First-principles data

A Ga atom (bonded to 4 O; 3.55 Å from the defect) at interstitial H (charge -1; as H on metal; nearest metals Ga at 1.5 Å, Ga at 3.6 Å, Ga at 3.6 Å and Zn at 3.9 Å) in low-density a-InGaZnO₄ (ρ = 4.75 g/cm³) was studied in r2SCAN (remark: such values missed their lab check; a learned potential made the glass; usually not the lowest form at this charge), where its ⁷¹Ga quadrupolar coupling constant C_Q equals 21.1 MHz and its asymmetry parameter of the nuclear quadrupole interaction equals 0.68. The band of the rock of CH2 bonded to C and Si (mixed with the rock of CH3 bonded to C; rock of CH2 bonded to two C; one mode per cell) at the reacting site after the step O-H* + Si(nPr)Cl3 → O-Si(nPr)Cl2* + HCl on low-cristobalite SiO₂(101) (single-silanol coverage: 4.9 nm⁻²) (simulation cell of 1.6 nm²) was studied in r2SCAN+rVV10 (remark: such values missed their lab check in r2SCAN+rVV10; the product may have lower forms), where its harmonic vibrational wavenumber ν̃ equals 819 cm^-1 and its harmonic wavenumber with deuterium substituted for hydrogen equals 613 cm^-1.